Simulation summary

According to DFT-r2SCAN, Pt3TeSSe4 [Cm] (remark: doubtful: it includes the strain energy of another functional's geometry) has an excess enthalpy over a mechanical mixture of Cm Pt₃S₂Se₄ and Cm Pt₃Te₂Se₄ of 4.644 meV per atom.